| compound | symmetry | case | functional | remark | result |
|---|---|---|---|---|---|
| C interstitial near the nitrided SiO2/4H-SiC interface on the polar (0001) and (000-1) faces | - | 5.5 Å into the amorphous SiO2 from interface 1, the Si face, (0001), of 4H-SiC against nitrided SiO2, bonded to 1 O + 1 Si at charge +2, bonded to 1 O + 2 Si at charge -1 | r2SCAN | one site in one model; includes a wider rearrangement of the stack; the same calculation in HSE06 missed its lab check | thermodynamic charge-state transition energy (+2/0) measured from the valence band top of 4H-SiC 0.08 eV |
| thermal ALD of TiSi2 on Si-terminated C49-TiSi2(021) (axes a < c < b) using Ti(CH3CH(CH3)O)4 and SiH3Cl dosed in that order | - | doses: 10 Pa for 2 s then 100 Pa for 10 s, with 5 s purges | a mean-field microkinetic model on r²SCAN+rVV10//rev-vdW-DF2 (worse than guessing on published processes) | this model missed its lab check; growth from the precursor alone may be false; the model has no sink for the precursor's carbon, so any that stays limits growth; saturation is unsure, as dense layers rebuild the surface; no growth of TiSi2, with solid SiC favoured; that may be false, as this functional puts deposition too far uphill; not yet steady | net growth per cycle of silicon at a deposition temperature of 200 °C 0.00 atoms/nm²; net growth per cycle of titanium at a deposition temperature of 200 °C 0.00 atoms/nm² |
| reaction Ru(chd)(CO)3* → Ru(CO)3* + chd* on Al-terminated RuAl(100) precovered with 14.9 Al per nm² | - | 1.61 nm² cell, chd: 1,3-cyclohexadiene | RPBE//rev-vdW-DF2 | the surface itself rearranges; the layer is metastable; DFT didn't follow the whole path; the reactant is unbound in this method, so this means little | activation energy from the adsorbed reactant 1.25 eV |
| diamond cubic Si | Fd-3m, No. 227 | Zn_Si-O_i, spin-polarized, total moment 0 μB at charge state 0 and 1 μB at charge state -1, not the lowest-energy structure but a metastable one at charge state 0 | r2SCAN | such energies were too low in their lab check | vertical optical ionization energy, electron to the conduction band, initial charge state -1 0.55 eV; vertical emission energy for radiative hole capture at charge state -1 0.22 eV; vertical photoionization energy for hole emission from charge state 0 0.73 eV |
| ordered Hf0.5Zr0.5O2 | Pc, No. 7 | Ta_Hf-V_O, polar orthorhombic phase, Hf and Zr in alternate (001) planes, charge 0, spin 1/2, on the O site with 2 Hf and 2 Zr at a mean 2.19 Å, about C1 symmetry, nucleus: Zr with 6 O at 2.07 to 2.36 Å, 3.27 Å from the atom with the most spin | HSE06 | not checked against measurements | C_Q(⁹¹Zr) -20.2 MHz; η_EFG 0.48 |
| ferroelectric orthorhombic HfO2 | - | W_Hf, charge 0, spin 1, about C1 symmetry, nucleus: O with 1 W at 2.10 Å and 3 Hf at 2.15 to 2.25 Å, 2.1 Å from the atom with the most spin | HSE06 | the electron may be partly the host's own | ¹⁷O HFC principal value A_ii (lowest in magnitude) 0.12 MHz; ¹⁷O principal hyperfine coupling constant (middle by magnitude) -1.97 MHz; principal component of A(¹⁷O) with the largest absolute value 5.16 MHz; A_iso^core(¹⁷O) 1.45 MHz |
| sapphire (alumina) | - | bismuth dopant on an aluminum site, charge +1, spin 1/2, about C3 symmetry, nucleus: Al with 6 O at 1.80 to 1.98 Å, 2.96 Å from the atom with the most spin, mean of 3 alike | HSE06 | - | quadrupole coupling constant C_Q(²⁷Al) -3.67 MHz; η_EFG 0.32; net spin within the atom's Voronoi cell -0.002 electrons; N_s↑ − N_s↓ in the atom's PAW sphere -0.001 electrons; p-projected spin magnetization within the atom's PAW sphere -0.001 electrons |
| bare Mo(110) | - | O atom (bonded to P, and to 2 Mo of the surface) of intact adsorbed BuPO3H2, coverage 0.65 per nm² | RPBE ΔSCF on r²SCAN+rVV10 geometries | its lab check passed, but had no case like this | O 1s binding energy (referenced to the Fermi level, calibrated to one measured line) 532.31 eV |
| ordered AlSb0.125As0.875 | F-43m, No. 216 | Ti_Al, ordered alloy, 16e site, CN = 4 (As), mean bond 2.48 Å, μ_i set to the pure elemental phases | rev-vdW-DF2 with HSE06 band edges | not checked against measurements | formation energy with the Fermi level at midgap 1.00 eV; favoured charge state with the Fermi energy at the middle of the band gap 1 e |
| α-cristobalite SiO2(101) with 4.9 single silanols per nm² | - | band of the Si-O stretch of OH bonded to Si (mixed with the wag of CH2 bonded to C and Ru; motion of the slab's own bonds; the higher in wavenumber of 2 such; one mode per cell) at the reacting site after the step O-H* + Ru(EtCp)(dmpd) → O-Ru(dmpd)* + EtCpH (dmpd = 2,4-dimethylpentadienyl), 1.6 nm² cell | r²SCAN+rVV10 | the product may have lower forms | mean bond distance of the stretching bonds 1.622 Å; Cartesian interatomic force constant along the bond 26.8 eV/Å²; fraction of the band's vibrational character from the assigned motion 47 % |
| perovskite PbTiO3 | - | (111) film at -2% biaxial strain, space group P1 | HSE06 on r²SCAN+rVV10 geometries | not checked against measurements; functionals give different space groups; one mode may be slightly unstable | computed band gap E_g 3.06 eV |
| rock-salt MgO | - | F_O-F_O, charge +1, spin 1/2, about D2h symmetry | PBEsol on HSE06 geometries | this charge is never the stable one | total fluorine spin population 0.15 electrons; total magnesium spin population 0.54 electrons; total oxygen spin population 0.32 electrons |
| 3-layer stack of α-In2Se3-type In2S3 (fourfold side down) in AbBcA BaAcB AbBcA stacking | - | site order: bottom to top, uppercase = anion | r²SCAN+rVV10 | not checked against measurements; rough, as the gap is nearly or fully closed | difference in mean electrostatic potential at the atomic sites (layer 2 minus layer 1, counted from the bottom) -977.6 mV; interlayer charge transfer (electrons moving from layer 1 up to layer 2) -15.84 ×10¹² cm⁻²; difference in mean electrostatic potential at the atomic sites (layer 3 minus layer 2, counted from the bottom) -967.1 mV; interlayer charge transfer (electrons moving from layer 2 up to layer 3) -16.27 ×10¹² cm⁻² |
| wurtzite ZnO | P63mc | Ag on Zn's site next to a vacancy of O, in its lowest form at each charge | DD-r²SCAN | not checked against measurements | charge-state -1 relaxation volume, Fermi level pinned to the valence band edge -3.7 Å^3; trace of the relaxation volume tensor for q = -1, E_F at the CBM -6.2 Å^3; slope of defect formation energy vs. (001) biaxial tensile strain, charge state -1, Fermi level at VBM 59 meV/%; dE_f/dε for uniaxial stress ∥ [100] (ε > 0 in tension, q = -1, E_F = E_VBM, min. over orientations) 16 meV/%; strain coefficient of the formation energy (tension positive) for uniaxial loading along [100] with free lateral relaxation, most positive over orientations, charge -1, Fermi level at E_V 17 meV/% |
| the aqueous cleavage of the Si-N bond of Si(NH2)3-NH2 (a cluster model of silicon nitride) by HF2⁻ | - | 1 further explicit water, etchant at 1 mol/L, associative path | r²SCAN-D4/SMD//B3LYP-D4 | this method missed its lab check; the change with temperature is unreliable; with so few waters the barrier may be far off; ωB97M-V's Si-N barriers are far below those from measured etch rates | common logarithm of the transition-state theory (TST) rate per bond per second in 1 molar etchant at 80 °C 3.8 |
| acetylacetone (enol) adsorbed on GaAs(110), with one OH on each top Ga and one H on each top As | - | coverage 0.74 per nm², intact | ωB97M-V//r²SCAN+rVV10 | not checked against measurements; the surface is metastable, as it has a lower form | adsorbate binding energy E_b (more negative = stronger binding) -0.82 eV |
| amorphous In-Zn oxide (In:Zn = 5:1) | - | O atom (bonded to 1 In and 3 Zn; 3.13 Å from the defect) at an O vacancy holding two H (charge +2; as one H on metal and a hydroxyl; the missing O was bonded to 2 In and 1 Zn; nearest metals Zn at 1.9 Å, In at 2.3 Å, In at 2.5 Å, Zn at 2.7 Å and In at 3.4 Å) | r2SCAN | not checked against measurements; a learned potential made the glass; without the cell's charged background, about 0.2 eV higher per unit of positive charge; with the core hole its sign may differ | O 1s BE shift (initial state only) vs. mean O BE of the defect-free film 0.33 eV; initial-state chemical shift of the O 1s XPS binding energy from the same atom's defect-free value 0.09 eV |
| Cu2O | Pn-3m | Cl on O's site next to interstitial H, charge 0 | r2SCAN | such values missed their lab check, which had only other elements | Cu 2p initial-state CLS (binding-energy scale, perfect-crystal reference) of one atom at a distance of 1.9 Å from the defect centre -0.58 eV; Cu 2p initial-state CLS (binding-energy scale, perfect-crystal reference) of one atom at a distance of 2.2 Å from the defect centre -0.11 eV; Cu 2p initial-state CLS (binding-energy scale, perfect-crystal reference) of one atom at a distance of 2.3 Å from the defect centre -0.11 eV; Cu 2p initial-state CLS (binding-energy scale, perfect-crystal reference) of one atom at a distance of 2.5 Å from the defect centre 0.36 eV; Cu 2p binding energy shift from the defect-free crystal in the initial-state approximation, for one atom 3.2 Å from the defect centre (lower value of 2 site types at this distance) 0.35 eV; initial-state Cu 2p core-level binding energy shift relative to the pristine crystal for an atom 3.2 Å from the defect center (higher value of 2 inequivalent site types at that distance) 0.54 eV |
| polar orthorhombic (Pca21) ZrO2 with Sr on 3.12% of the cation sites and Mo on 3.12% of the cation sites | - | mechanically free, single SQS configuration Zr30SrMoO64, uniform polarization flip, spacer layers turn polar and polar layers turn into spacers | r²SCAN+rVV10 | - | average volume per cation in the transition-state structure 34.37 Å^3; computed band gap E_g (at the transition state) 2.44 eV |
| gallium zinc oxide (amorphous, 1 Ga per 1 Zn) | - | O atom (neighbours Ga at 1.85 Å (which has 4 O), Ga at 1.88 Å (5 O), Zn at 1.95 Å (4 O)), quenched structure 1, no defects, broadening of 1 eV, energy axis shifted so the ZnO peak matches experiment | r²SCAN with half a core hole | such values missed their lab check; a learned potential made the glass | onset energy of the oxygen K-edge NEXAFS spectrum at the 0.25 Mb level 532.84 eV; intensity-weighted mean energy of the O K-edge absorption (528–548 eV) 539.44 eV; E_peak (O K-edge XAS, peak 1 of 3) 534.6 eV; O K-edge XAS peak position (peak 2 of 3) 537.8 eV; O K-edge XANES peak position (peak 3 of 3) 539.9 eV |
| the reaction CuCl* + H* → Cu* + HCl* on Al-terminated θ-CuAl2(001) precovered with 19.2 H per nm² | - | 1.46 nm² cell | rev-vdW-DF2 | this method puts whole depositions too far uphill | Δ_rE for separately adsorbed species 1.31 eV |
| diamond (C) | - | Nb_C, charge -1, spin 1, about Td symmetry, nucleus: C with 4 C at 1.52 to 1.55 Å, 3.94 Å from the atom with the most spin, mean of 12 alike | r²SCAN on HSE06 geometries | - | net spin within the atom's Voronoi cell 0.005 electrons |
| Si–H bond cleavage in the silicon cluster model SiH(SiH3)F-H by HF2⁻ in aqueous solution | - | with 3 extra explicit water molecules and 1 M etchant, via an associative route | ωB97M-V/SMD//B3LYP-D4 | this method missed its lab check; the change with temperature is unreliable | Gibbs free energy barrier at 80 °C (largest rise from the reactants or any preceding minimum) 60.6 kJ/mol; common logarithm of the transition-state theory (TST) rate per bond per second in 1 molar etchant at 80 °C 3.9 |
| reconstructed hydroxylated tetragonal SrTiO3(001) with SrO termination, μ2-OH bridging two Sr plus lattice OH, after substitution of 0.8 OH/nm² by F | - | reaction OH(surface) + HF(g) → F(surface) + H2O(g), 1.21 nm² supercell | rev-vdW-DF2//r²SCAN+rVV10 | not checked against measurements | coverage-averaged reaction energy, 0 → this coverage -0.75 eV |